DFT results

## scheelite-type BaO4W
r2SCAN results
lattice constant a: 5.653 Å
lattice constant c: 12.66 Å
density: 6.322 g/cm³
mean distance to the nearest neighbour: 1.952 Å
mean distance from W to its 4 nearest neighbours: 1.794 Å
observed: a = 5.65, c = 12.725 Å (tetragonal), density 6.35 g/cm³ (tetragonal)

## cubic AlHfNiPd [F-43m]
r2SCAN results
lattice constant a: 6.222 Å
density: 10.22 g/cm³
mean distance to the nearest neighbour: 2.694 Å
mean distance from Hf to its 8 nearest neighbours: 2.694 Å

## orthorhombic NZnZr2 [Cmcm]
r2SCAN results
lattice constant a: 3.285 Å
lattice constant b: 17.11 Å
lattice constant c: 4.441 Å
density: 6.965 g/cm³
mean distance to the nearest neighbour: 2.331 Å
mean distance from Zr to its 2 nearest neighbours: 2.251 Å

## monoclinic InKSb [C2/m]
HSE06 results
lattice constant a: 11.67 Å
lattice constant b: 4.655 Å
lattice constant c: 8.232 Å
density: 4.163 g/cm³
mean distance to the nearest neighbour: 3.093 Å
β of the conventional cell: 100.3 °